Computed values

1. SnTe (P6_3/mmc, No. 194), starting prototype: wurtzite: RPA@r2SCAN E − E(NiAs-type) 144.6 meV per atom